DFT results

With DFT (PBE), we obtain for NbZrV2Si4 (Pmm2) (remark: doubtful: it includes the strain energy of another functional's geometry) an energy of formation of -0.35 eV per atom. Calculations on RbGaTe2 (P6_3/mmc) with WC yield an energy of formation of -0.53 eV per atom. With MACE-MPA-0 (machine-learned potential), we obtain for GeCSe4 (Cc) an energy of formation of 0.27 eV per atom. With DFT (LDA), we obtain for CsAlSiO4 (P1) an energy of formation of -3.10 eV per atom. Calculations on Si2C (P-3m1) with DFT (r2SCAN) (remark: doubtful: it includes the strain energy of another functional's geometry) yield an energy of formation of 1.09 eV per atom. Calculations on TiSiN2O (P2_1) with MACE-MPA-0 (machine-learned potential) yield an energy of formation of -1.73 eV per atom. Calculations on Zr2TaN3 (P-3m1) with PET-OMat-S (machine-learned potential) yield an energy of formation of -1.53 eV per atom. With r2SCAN+rVV10, we obtain for HfSiC2 (P6_3mc) an energy of formation of -0.16 eV per atom.